DFT results

| Crystal | Space group | Case | Theory | Remark | Result | experiment |
|---|---|---|---|---|---|---|
| Pd5SnPb | P4/mmm | on the lattice of Pd5SnGe | r2SCAN meta-GGA | - | mean distance to the nearest neighbour 2.648 Å; mean distance from the Pb site to its 8 nearest neighbours 2.626 Å | - |
| monoclinic Ba2Ag2Te2Se | C2/m | - | HSE06 hybrid DFT | - | computed band gap 2.01 eV | - |
| monoclinic ordered Rb0.5Li1.5S | C2/m | +0.75% isotropic strain within the (100) plane | TASK | - | computed smallest direct gap 5.617 eV | - |
| cubic CrI3 | Pm-3m | - | HSE06 hybrid DFT | - | net moment 0.75 μB per atom | CrI3 (BiI3 type, R-3): saturation moment per atom = 0.775 μB |
| monoclinic C2H6Hg | P2_1/c | at p = 0.5 GPa | rev-vdW-DF2 | - | computed band gap 3.93 eV | - |
| RbLiPb2S3 | Cm | - | r2SCAN meta-GGA | doubtful: it relaxed to a cell whose proportions differ from the given one's by over 8% | hole mass (harmonic mean over directions) 1.712 m_e; shear modulus (Hill average) 7.85 GPa; Young's modulus (Hill average) 18.88 GPa; Poisson's ratio (Hill average) 0.203; longitudinal speed of sound in a polycrystal 2.099 km/s | - |
| cubic ordered Hf0.5Zr0.5Mn2 | F-43m | tetrahedral spin order | DFT-LDA | - | density of states within about 0.2 eV of the Fermi level 1.698 states/eV per atom; largest spin moment on one atom 0.000 μB; energy relative to the parallel start 9.601 meV per Mn atom | - |
| orthorhombic ordered Hf0.5Ti0.5GeO4 | Imm2 | +0.75% isotropic strain within the (001) plane | HSE12s | - | computed smallest direct gap 3.844 eV | - |
| tetragonal Pt5AlGe | P4/mmm | - | r2SCAN meta-GGA | - | bulk modulus 222 GPa | - |
| C2N2Te3 | Pnma | +3.6% biaxial strain in the (100) plane | HSE06+D3(BJ) | - | computed smallest direct gap 2.394 eV | - |
| PtCu3 | Pm-3m | -3% uniaxial strain along [110] | HSE06 hybrid DFT | - | computed band gap 0.00 eV | unstrained PtCu3 (ordered L1_2, Pm-3m): band gap = 0 eV (metallic, no gap) |
| hexagonal Mn5Ta | P-62m | - | DFT-LDA | doubtful: it includes the strain energy of another functional's geometry | energy of formation 0.83 eV per atom | - |
| rhombohedral ordered Ba0.5Sr0.5F | R-3m | - | MS-B86bl | - | volume 29.8 Å³ per atom | - |
| tetragonal Cs2PdHgBr6 | I4/mmm | uniaxial strain ε = -2% along [100] | HSE06 hybrid DFT | - | computed smallest direct gap 2.626 eV; energy relative to the unstrained cell 0.600 meV/atom; uniaxial stress, positive in tension -0.256 GPa | - |
| rhombohedral PdCu | R-3m | at p = 9 GPa | r2SCAN meta-GGA | - | change in volume -4.502 % | - |
| monoclinic Hf2NiSi2 | C2/m | - | HSE12s | - | density of states within about 0.2 eV of the Fermi level 0.406 states/eV per atom | - |